the gas-phase reaction BMe2(NEtMe) → BMe(NEtMe) + Me was studied in PBE0-D3(BJ) (remark: not checked against measurements), where its bond dissociation enthalpy at 298 K equals 413.2 kJ/mol and its ΔS of reaction at T = 298 K and p = 1 bar equals 170 J/(mol K).

the Te–Bi pair (neutral atoms, isolated) (lowest electronic state found, relative to the separated-atom limit) was studied in scalar-relativistic MP2 (remark: not checked against measurements), where its interaction potential at an internuclear distance of 0.9 Å equals 606.4 eV, its interaction potential at an internuclear distance of 1 Å equals 385.9 eV and its interaction potential at an internuclear distance of 1.1 Å equals 247.8 eV.

The reaction Ru(C6H6)(chd) → Ru(C6H6)* + chd (Ru(C6H6)(chd) = (benzene)(1,3-cyclohexadiene)ruthenium) at a full inhibitor layer of acetic acid (bound by AcOH + NH2* → C2H3O2* + NH3; 4.3 per nm²) on amorphous Si3N4 with 4.3 NH2 and 4.3 NH per nm² (1.16 nm² cell, gas at 10 Pa) was studied in transition-state theory on HSE06-D3(BJ)//r2SCAN+rVV10 (remark: not checked against measurements; from a constrained structure, not a true saddle; its edge-sharing tetrahedra may be unusually reactive; one patch of a glass that a learned potential made; the constraint may raise the top; the slab has a lower form; the true top may be higher; with estimated vibrations), where its log10 of the net rate per site in s⁻¹ at 150 °C, ignoring competing reactions equals -37.6, its log10 of the net rate per site in s⁻¹ at 250 °C, ignoring competing reactions equals -30.5 and its log10 of the net rate per site in s⁻¹ at 350 °C, ignoring competing reactions equals -25.7.

An O atom (bonded to 1 In and 2 Zn; 3.06 Å from the defect) at interstitial H (charge -1; as H on metal; nearest metals In at 1.8 Å, Zn at 1.8 Å, In at 3.0 Å, Zn at 3.1 Å and Zn at 3.2 Å) in In-Ga-Zn oxide (amorphous, 2:1:2 metal atomic ratio) was studied in HSE06 on r2SCAN geometries (remark: such values missed their lab check; a learned potential made the glass; usually not the lowest form at this charge), where its NQCC C_Q for ¹⁷O equals 4.67 MHz.

H on O's site in cubic Sc2O3 [Ia-3] was studied in G₀W₀@r2SCAN + r2SCAN relaxation energies (remark: the host's gap may be too narrow; the carriers probably lie mostly on the host's atoms; not converged with the cell's size; not checked against measurements), where its (+/0) CTL above the VBM equals 5.59 eV.

Within DFT-PBEsol, carbon atoms inserted at random interstitial positions in Rh [Fm-3m, no. 225] (c = 5.8/100 per lattice site) is found to have an electronic density of states at the Fermi energy, N(E<sub>F</sub>) of 1.3 states/(eV atom).

CHCHCCHCHO* on Ru(0001) was studied in r2SCAN+rVV10//rev-vdW-DF2 (remark: the same calculation in rev-vdW-DF2 missed its lab check), where its formation energy referenced to gas-phase CH<sub>4</sub>, H<sub>2</sub>O and H<sub>2</sub> equals 4.61 eV.

Bis(tert-butylimido)bis(dimethylamido)molybdenum adsorbed on a full inhibitor layer of acetic acid (bound by AcOH → C2H3O2* + ½ H2; 5.6 per nm²), less one molecule per cell, on clean TiN(100) surface (1.78 nm² supercell, gas pressure 10 Pa) was studied in transition-state theory on optB88-vdW//r2SCAN+rVV10 (remark: not checked against measurements; with estimated vibrations), where its log10 of the equilibrium fractional coverage by the intact molecule at 250 °C, ignoring reactions equals -3.3.

Within HSE06 on r2SCAN geometries, an In atom (neighbours O at 2.13, 2.22, 2.24, 2.27 and 2.48 Å; H at 1.74 Å; nearest metal Zn at 3.16 Å; 1.74 Å from the defect) at interstitial H (charge -1; as H on metal; nearest metals In at 1.7 Å, In at 3.1 Å, In at 3.3 Å, Ga at 3.6 Å and Zn at 3.7 Å) in In-Ga-Zn oxide (amorphous, 3:1:2 metal atomic ratio) (remark: such values missed their lab check, which had only other elements; a learned potential made the glass; usually not the lowest form at this charge) is found to have a ¹¹⁵In NQCC (C_Q) of -474 MHz and a quadrupole asymmetry parameter η of 0.44.

Within LAK on r2SCAN geometries, Sn-substituted 3C-SiC (F-43m) at a doping level of 1.8×10²¹ atoms/cm³ (3.7% of Si lattice positions) (periodic dopants in charge state q = 0, undoped lattice parameters from r2SCAN, w/o SOC) (remark: not checked against measurements) is found to have a number of delocalized host-band carriers per dopant atom of 0.00.

Within HSE06 on r2SCAN geometries, an O atom (bonded to 2 In and 1 Zn; to 3 In and 1 Zn without the defect; 3.65 Å from the defect) at interstitial H (charge -1; as a hydroxyl; nearest metals Ga at 2.4 Å, In at 2.6 Å, In at 2.7 Å, In at 2.8 Å and In at 3.2 Å) in In-Ga-Zn oxide (amorphous, 4:1:1 metal atomic ratio) (remark: such values missed their lab check; a learned potential made the glass; metals trap two of the electrons, and in HSE06 such forms are almost never as stable as charge +1; includes a lasting rearrangement of the glass) is found to have a NQCC C_Q for ¹⁷O of 2.81 MHz.

An O atom (bonded to C, and to Si of the surface) of intact adsorbed HCOOH on dried amorphous SiO2, with strained, exposed Si and 1.4 free OH per nm² (coverage 0.69 per nm²) was studied in HSE06 ΔSCF on r2SCAN+rVV10 geometries (remark: its lab check passed, but had no case like this; one small patch, and a learned potential made the glass; the surface is metastable, as it has a lower form; at best metastable, as a reacted form is lower; less sure, as electrons probably drifted into a level that the hole pulls down), where its E<sub>B</sub>(O 1s) (adsorbate-free surface E<sub>vac</sub> = 0, calibrated to one experimental line) equals 541.02 eV and its O 1s CLS relative to the substrate component equals 2.86 eV.

The reaction O-[C5H13O2Si]* + Ru(EtCp)2 → O-Ru(EtCp)* + [C5H13O2Si]EtCp (Ru(EtCp)2 = bis(ethylcyclopentadienyl)ruthenium) at a full inhibitor layer of trimethoxy(propyl)silane (bound by Si(nPr)(OMe)3 + H* → SiC5H13O2* + CH4O; 2.0 per nm²) on amorphous WO3 with 4.1 OH per nm² (a model of tungsten's native oxide) (1.46 nm² cell) was studied in r2SCAN+rVV10 (remark: not checked against measurements; a structure isn't fully relaxed; from a constrained structure, not a true saddle; one patch of a glass that a learned potential made), where its ΔE‡ relative to the separated reactants equals 5.08 eV and its E<sub>TS</sub> − E<sub>IS</sub>, with the adsorbed state as initial state (IS) equals 5.87 eV.

The boron self-interstitial in BN [F-43m, no. 216] (energetically preferred configuration in each charge state) was studied in DFT (r2SCAN) (remark: not checked against measurements), where its (+/0) CTL above the VBM equals 3.04 eV, its pressure coefficient of the (+1/0) transition level relative to the valence band maximum equals 9 meV/GPa and its pressure coefficient of the energy separation from the (+1/0) level up to the CBM equals -5 meV/GPa.

Within optB88-vdW//rev-vdW-DF2, CH<sub>3</sub>CH<sub>2</sub>CH<sub>2</sub>/RhAl(110) with mixed Al/Rh termination (remark: the same calculation in rev-vdW-DF2 missed its lab check) is found to have a formation energy with CH<sub>4</sub>(g) and H<sub>2</sub>(g) as reference states of 1.72 eV.

An O atom (bonded to 1 In and 2 Ga; 3.40 Å from the defect) at an O vacancy (charge +2; the missing O was bonded to 3 Ga; nearest metals Ga at 2.1 Å, Ga at 2.6 Å, Ga at 2.7 Å, Ga at 3.1 Å and Ga at 3.4 Å) in amorphous indium gallium oxide with an atomic In:Ga ratio of 1:5 was studied in DFT (r2SCAN) (remark: not checked against measurements; a learned potential made the glass; includes a lasting rearrangement of the glass; without the cell's charged background, about 0.2 eV higher per unit of positive charge; with the core hole its sign may differ), where its initial-state O 1s binding energy relative to the average for oxygen in the defect-free film equals 0.12 eV and its change in the atom's initial-state O 1s binding energy on introducing the defect equals 0.14 eV.

dissociative electron attachment to gas-phase CHF<sub>2</sub>O yielding F⁻ and HCOF (parent molecule: difluoromethoxy radical) was studied in r2SCAN-D4//ωB97X-D3(BJ) (remark: not checked against measurements), where its reaction threshold energy from thermochemistry at 0 K equals -1.97 eV.

Within hybrid DFT (HSE06), La on Zn's site in Zn2SnO4 [P4122] (on the 4c site with 4 O neighbours at a mean 1.99 Å) is found to have a La–O nearest-neighbour bond length for charge +1 of 2.20 Å and a displacement of La from the lattice site in charge state +1 of 0.05 Å.

Within HISS, missing oxygen atom in the amorphous InGaZnO<sub>4</sub> network (average over sites) (remark: a learned potential made the glass; not checked against measurements) is found to have a minimum one-hop energy barrier for vacancy migration, charge +2 of 0.71 eV.

An F atom (bonded to Al of the surface) of reacted CF (split into C (on Al and Ni) and F (on Al)) on clean NiAl(110) surface (surface coverage 1.08 nm⁻²) was studied in PBEsol ΔSCF on r2SCAN+rVV10 geometries (remark: its lab check passed, but had no case like this; other products may be lower), where its E<sub>B</sub>(F 1s) (E<sub>F</sub> = 0, calibrated to one experimental line) equals 683.45 eV.

Within RPBE//r2SCAN+rVV10, the reaction 1/2 H2(g) → H(surface) on initially bare Pd(111), after adsorbing 11.4 H per nm² (0.79 nm² cell) (remark: r2SCAN+rVV10 missed its lab check; r2SCAN+rVV10's magnetism here may be an artefact) is found to have a mean ΔE<sub>rxn</sub> from zero up to this coverage of -0.32 eV and a mean differential reaction energy over the coverage step from 7.6 per nm² to this coverage of -0.28 eV.

A surface Cu atom (bonded to 9 Cu, and to F of the adsorbate; level with the adsorbate-free surface's top heavy atom; one of 7 alike) beside reacted BrF3 (split into Br (on Cu) and 3 × F (on Cu)) on bare Cu(111) surface (surface coverage 1.14 nm⁻²) was studied in r2SCAN ΔSCF on r2SCAN+rVV10 geometries (remark: its lab check passed, but had no case like this; other products may be lower), where its E<sub>B</sub>(Cu 2p3/2) (E<sub>F</sub> = 0, calibrated to one experimental line) equals 932.38 eV, its Cu 2p3/2 CLS relative to the substrate component equals -0.42 eV, its initial-state Cu 2p3/2 chemical shift referenced to the substrate signal equals -0.53 eV and its ΔBE_final(Cu 2p3/2) vs. substrate peak equals 0.11 eV.

the gas-phase protolysis Rh(acac)(cod) + HI → Rh(cod)I + Hacac (Hacac: acetylacetone (enol), acac: acetylacetonate, cod: 1,5-cyclooctadiene) was studied in PBE0-D3(BJ)//ωB97X-D3(BJ) (remark: the same calculation in ωB97M-V missed its lab check on activation energies; the saddle lies below the separated products), where its 298 K activation enthalpy for the singlet channel measured from the separated-reactant asymptote equals -2.4 kJ/mol.

Within one-shot HSE06 on r2SCAN+rVV10 orbitals and geometries, a freestanding (101)-oriented tetragonal ZrO<sub>2</sub> (P42/nmc) thin film with a thickness of 6 cation layers (clean (1×2) slab, indexed to a 3.6 Å × 3.6 Å × 5.2 Å cell) (remark: not checked against measurements; the k-mesh can miss a band edge) is found to have a depth of the bulk conduction band minimum below the mean vacuum level of the two faces of 2.46 eV.